Calculated properties

Compound & Space group & Functional & K0 [GPa] \\
\hline
MgTi5N6 & C2/m & r²SCAN & 275 \\